According to CCSD(T)//ωB97X-D3(BJ), the gas-phase ion-pair formation e⁻ + Au(PMe3) → Au⁻ + PMe3⁺ + e⁻ (remark: not checked against measurements) has a thermochemical threshold at 0 K of 6.96 eV.
At the r²SCAN+rVV10//rev-vdW-DF2 level, CH₂ adsorbed on the N/Ti termination of TiN(100) (remark: the same calculation in rev-vdW-DF2 missed its lab check) shows an energy of formation from CH₄(g) and H₂(g) of 1.99 eV.
According to LAK on r²SCAN geometries, a Ga atom (bonded to 4 O at 1.80 to 1.86 Å) in a-InGaZnO₄ model prepared by cooling at 270 K/ps (defect-free, quenched sample 3) (remark: such values missed their lab check; a learned potential made the glass) has a ⁷¹Ga NMR quadrupolar coupling parameter C_Q of 12.1 MHz.
According to ωB97M-V//ωB97X-D3(BJ), gaseous WCl3 (name: tungsten trichloride) has a W 5d character of the excess-electron orbital in the relaxed anion of 65 %, a Cl 3p character of the excess-electron orbital in the relaxed anion of 24 %, a W 6s character of the excess-electron orbital in the relaxed anion of 6 % and an excess-electron orbital RMS radius (optimised anion) of 1.7 Å.
According to r²SCAN, an Co atom inserted into amorphous HfSiO₄ (charge +2, mean over cells' lowest sites) (remark: a learned potential made the glass) has a q_Bader(Co) of 1.40 e and a total magnetic moment of 3 Bohr magnetons.
According to optB86b-vdW on r²SCAN geometries, Li diffusion by exchange with a vacancy in ZrN (Fm3̄m) (on Zr's site, paired with a vacancy of Zr) (remark: not checked against measurements) has a binding energy of the solute–vacancy pair (positive values mean binding) of 0.00 eV.
At the r²SCAN+rVV10 level, zinc blende AlN with Ca on 4.17% of the cation sites and Hf on 4.17% of the cation sites (stress-free, one quasi-random Al44Ca2Hf2N48 cell) shows an average volume per cation of 21.65 Å³.
At the PBE0-D3(BJ)//ωB97X-D3(BJ) level, the gas-phase dissociative ionization e⁻ + MeOH → CH2OH + H⁺ + 2 e⁻ (parent molecule: methanol) shows a thermochemical threshold at 0 K of 17.54 eV.
According to ωB97M-V/SMD//B3LYP-D4, the second transition state in the aqueous cleavage of the Si-O bond of Si(OH)2-O in the ring Si(OH)2O(Si(OH)2O) (a cluster model of strained SiO2) by HF (3 further explicit waters, etchant at 1 mol/L, associative path; at this point: Si-O breaks and H transfer) has a Wiberg bond index of the Si–O bond to the leaving group of 0.35, an intrinsic atomic orbital partial charge on the central silicon atom of 1.95 e and an IAO charge q(O) of the leaving atom of -0.93 e.
At the GGA-PBEsol level, tetragonal (P42/nmc) HfO2 with Sc on 6.25% of the cation sites and Nb on 6.25% of the cation sites (stress-free, one quasi-random Hf28Sc2Nb2O64 cell) (remark: not checked against measurements) shows a calculated E_gap (counting any defect levels) of 3.34 eV.
According to PBEsol ΔSCF on r²SCAN+rVV10 geometries, a C atom (in C2H5Al; bonded to 2 H, C and Al) of reacted AlEt3 (split into C2H5Al (on Co and Si) and 2 × C2H5 (on Si)) on clean CoSi₂(111) surface with Si–Co–Si trilayer termination (coverage 0.91 per nm²) (remark: its lab check passed, but had no case like this; other products may be lower) has a C 1s core-electron binding energy (CEBE) from E_F on a scale anchored to one measured line of 283.36 eV.
At the ωB97M-V/C-PCM//B3LYP-D4 level, HF₂⁻ attack on a SiF₃-OSiF₃ cluster representing SiO₂ with Si–O bond rupture in aqueous medium (3 further explicit waters, etchant at 1 mol/L, associative path) (remark: this method missed its lab check) shows a Gibbs energy of the fourth transition state relative to the separated reactants (Si-F forms and H transfer, 25 °C) of -25.2 kJ/mol, a Gibbs free energy of the fourth intermediate (adduct) relative to the separated reactants at 25 °C of -43.0 kJ/mol, a Gibbs energy of the fifth transition state relative to the separated reactants (Si-O breaks and H transfer, 25 °C) of -39.7 kJ/mol and a product-complex free energy at 25 °C, referenced to the free reactants of -66.3 kJ/mol.
According to HISS, interstitial O near the a-SiO₂/a-InGaZnO₄ interface (3.2 Å into the amorphous InGaZnO4 from interface 2, bonded to 2 In + 1 O at charge +1, bonded to 3 In + 1 Zn at charge -2) (remark: one site in one model; includes a wider rearrangement of the stack; the same calculation in HSE06 missed its lab check) has a U_eff = E(q+1) + E(q−1) − 2E(q) at q = 0 of 1.68 eV and a U_eff = E(q+1) + E(q−1) − 2E(q) at q = -1 of -1.71 eV.
According to ωB97M-V//r²SCAN+rVV10, the reaction O-H* + Hf(NMe2)4 → O-Hf(NMe2)3* + HNMe2 (Hf(NMe2)4 = tetrakis(dimethylamido)hafnium) at a full inhibitor layer of butanal (bound by butanal + H* → C4H9O*; 3.0 per nm²), less one molecule per cell, on m-ZrO₂(1̄11) hydroxylated with 4.5 bridging OH nm⁻² (1.33 nm² cell) (remark: not checked against measurements; the separated products may be too high) has a ΔE_rxn (separated reactants → separated products) of -2.70 eV.
According to transition-state theory on optB88-vdW//r²SCAN+rVV10, the reaction [C5H7O2]* + Hf(MeCp)2Me(OMe) → Me* + [C5H7O2]Hf(MeCp)2(OMe) (Hf(MeCp)2Me(OMe) = methoxo(methyl)bis(methylcyclopentadienyl)hafnium) at a full inhibitor layer of acetylacetone (enol) (bound by Hacac + NH2* → C5H7O2* + NH3; 3.4 per nm²), less one molecule per cell, on a-Si₃N₄ surface bearing 4.3 NH₂ groups and 4.3 NH groups per nm² (1.16 nm² cell, gas at 10 Pa) (remark: not checked against measurements; a higher saddle may lie on the way; an unconfirmed saddle; its edge-sharing tetrahedra may be unusually reactive; one patch of a glass that a learned potential made; the slab has a lower form; with estimated vibrations) has a log10 of the forward rate constant from the adsorbed state (s⁻¹) at 250 °C of -22.9.
According to r²SCAN, an extra H atom in amorphous Ta50N32O18 (in one cell, at the highest saddle of the easiest endless path, with nearby atoms Ta 1.83, Ta 1.84, Ta 1.89, O 2.10 Å away) (remark: a learned potential made the glass) has a q_Bader(H) of -0.60 e, an approximate partial volume of H of 2.5 Å³ and a maximum host-atom displacement d_max (found for tantalum) of 0.13 Å.
At the ωB97X-D3(BJ) level, gaseous Ga(OEt)⁺ (doublet, cation of: ethoxogallium) shows a zero-point energy correction of 1.788 eV.
At the HSE06 ΔSCF on r²SCAN+rVV10 geometries level, a C atom (bonded to H, 2 C and Os; one of 10 alike) of gaseous bis(cyclopentadienyl)osmium (OsCp2) (isolated molecule) (remark: its lab check passed, but lacked some of these elements) shows a C 1s CEBE (vs. vacuum, calibrated to one measured line) of 290.25 eV and a C 1s XPS peak shift in binding energy, referenced to C with 4 bonded H neighbours in CH₄ vapour of -0.59 eV.
According to transition-state theory on r²SCAN+rVV10, the reaction GaCl3 → GaCl2* + Cl* at a full inhibitor layer of butanethiol (bound by BuSH → C4H9S* + ½ H2; 5.9 per nm²) on bare Mo(110) surface (1.54 nm² cell, gas at 10 Pa) (remark: not checked against measurements; from a constrained structure, not a true saddle; other bonds change too; the inhibitors move aside, over an unknown barrier; the top may be a constrained point on the way into the layer; with estimated vibrations) has a log10 of the site-normalised net rate (s⁻¹) at 150 °C, parallel reactions not considered of -19.0, a log10 of the site-normalised net rate (s⁻¹) at 250 °C, parallel reactions not considered of -15.4 and a log10 of the site-normalised net rate (s⁻¹) at 350 °C, parallel reactions not considered of -12.9.
At the rev-vdW-DF2 level, the reaction Si3H8* → SiH3SiH2* + SiH3* on Si-terminated TaSi2(10-12) (remark: this method missed its lab check; the barrier may be too low, as DFT didn't follow the whole path; it probably has a faster way to split; an earlier saddle may be higher; the top lies below the separated reactants or products) shows an activation energy from the adsorbed reactant of -0.09 eV and a transition-state energy relative to the gas-phase reactant of -1.24 eV.
According to harmonic transition-state theory on rev-vdW-DF2, SiBr₃Cl* → SiBr₂Cl* + Br* on the Si-terminated tetragonal MoSi₂(112) surface (remark: this method missed its lab check on barriers) has a log10 of the forward rate constant in s⁻¹ at 200 °C of 8.3, a log10 of the forward rate constant in s⁻¹ at 300 °C of 9.1, a log10 of the forward rate constant in s⁻¹ at 400 °C of 9.6, a log₁₀(k_−1/s⁻¹), reverse step, per site with θ = 1 for each reacting adsorbate, T = 300 °C of -5.0 and a log10 γ at 300 °C, γ = reaction probability per gas-surface collision of -3.7.
According to r²SCAN, barium-doped tetragonal HfO₂ (space group P42/nmc) with Ba on 3.12% of its cation sites and compensating vacancies on 1.56% of its O sites (clamped to the polar phase's (111) plane at 0% biaxial strain, in its own lowest orientation, one quasi-random Hf31BaO63 cell) (remark: not checked against measurements; the tetragonal cell is distorted, and is tetragonal only on average) has an average high-frequency dielectric constant ε_∞ of 4.73.
At the transition-state theory on HSE06-D3(BJ)//r²SCAN+rVV10 level, the reaction SiH3CH3(g) → SiH2CH3* + H* (dissociative adsorption) at the two atoms of one dimer (bare Ge and bare Ge) on clean Ge(001)-2×1 (2.56 nm² cell) (remark: r2SCAN+rVV10 missed its lab check on barriers) shows a log rate (base 10, s⁻¹ per free site) with the gas at 1 Torr as the initial state, at 300 °C of 0.9, a log rate (base 10, s⁻¹ per free site) with the gas at 1 Torr as the initial state, at 400 °C of 1.1, a log rate (base 10, s⁻¹ per free site) with the gas at 1 Torr as the initial state, at 500 °C of 1.2, a log10[k(300 °C)/s⁻¹], starting from the adsorbed state of 6.2, a log10[k(400 °C)/s⁻¹], starting from the adsorbed state of 7.1 and a log10[k(500 °C)/s⁻¹], starting from the adsorbed state of 7.8.
At the HSE level, a substitutional Cu dopant (Cu_C) in diamond (C) (in its lowest form at each charge) shows a lowest of the three principal elastic dipole components, charge -2, Fermi level pinned to the VBM (positive = lattice dilation) of 20.0 eV, a P_2 (principal elastic dipole components ordered P_1 ≤ P_2 ≤ P_3, positive = expansive), q = -2, E_F = E_VBM of 32.6 eV and a most positive principal value of the elastic dipole tensor for charge state -2, Fermi level pinned at the VBM (positive for an expansive defect) of 32.6 eV.